Calculated properties

Crystal  Symmetry  System  Method  Remark  Result  experiment
CuPtF₆  R3̄  bismuth dopant on a platinum site (Bi_Pt), 1 in 4  r²SCAN+D3(BJ)-ATM  -  density of states N(E) averaged over approximately E_F ± 0.4 eV 0.240 states/eV per atom; spin polarization P close to the Fermi level -84.47 %; total magnetization of the cell 5 Bohr magnetons; maximum local spin moment 0.889 Bohr magnetons  -
Ti2MnPd9  P4/mmm  neutral B interstitial, 48-atom cell  DFT (r2SCAN)  -  density of states N(E) averaged over approximately E_F ± 0.4 eV 0.367 states/eV per atom; spin polarization P close to the Fermi level 12.53 %; total magnetization of the cell 17.79 Bohr magnetons; maximum local spin moment 4.157 Bohr magnetons  -
MgAuIn (110) surface  F4̄3m  9.1 Å film  DFT (r2SCAN)  -  γ_surf 0.84 J/m²  -
RhNi₃ (100) surface  Pmmn  8.2 Å film  hybrid DFT (HSE06)  doubtful: the run may have ended in a false, metastable or unconverged electronic or spin state  density of states N(E) averaged over approximately E_F ± 0.2 eV 0.299 states/eV per atom; spin polarization P close to the Fermi level -12.27 %; maximum local spin moment 1.172 Bohr magnetons  -
cubic pyrochlore Ca₂Nb₂O₇  -  scandium dopant on a niobium site (Sc_Nb), 1 in 8  DFT (r2SCAN)  -  total magnetization of the cell 2 Bohr magnetons; maximum local spin moment 0.436 Bohr magnetons  -
Ti₃ZnN  Cmcm  copper dopant on a zinc site (Cu_Zn), 25% Cu  hybrid DFT (HSE06)  -  density of states N(E) averaged over approximately E_F ± 0.4 eV 0.468 states/eV per atom  -
HgSe (100) surface  Pmmn  10.8 Å film  DFT (r2SCAN)  -  E_vac − E_VBM 5.68 eV  HgSe (F-43m): ionisation energy = 5.8 eV (photoelectric threshold)
Y₂CoNi₃As₄  C222  -  DFT-PBEsol  doubtful: it relaxed to a cell whose proportions differ from the given one's by over 8%  density of states N(E) averaged over approximately E_F ± 0.4 eV 0.526 states/eV per atom; spin polarization P close to the Fermi level -12.98 %; maximum local spin moment 0.520 Bohr magnetons  -
tetragonal YNbO₄  -  -  DFT-PBEsol  -  median ħω of optical transitions 7.878 eV  -
Pb₃S₂Te  C2/c  indium dopant on a lead site (In_Pb) (site 1 of 2), 1 in 18  PET-OMat-S (machine-learned potential)  -  substitution energy E_sub 0.39 eV  -
BN  F-43m  In substituting for B, 1 in 27  DFT (r2SCAN)  -  substitution energy E_sub 10.33 eV  -
TaNb₂WS₂O₆  Cm  -  r²SCAN+D3(BJ)  -  atomic volume 14.4 A^3/atom  -